First-principles data

Q: What does rev-vdW-DF2 give for a neutral As vacancy (site 1 of 3) in TeAs2 [P-3m1] (63-atom cell) (remark: doubtful)?
A: The M<sub>tot</sub> per cell is 0.001 Bohr magnetons and the maximum local spin moment is 0.000 Bohr magnetons.

Task: estimate the r2SCAN meta-GGA result for a neutral P vacancy (next to 4 Ga) in Ga3AlP4 [I212121] (32-atom cell) (remark: doubtful).
Answer: M<sub>tot</sub> per cell 0.926 Bohr magnetons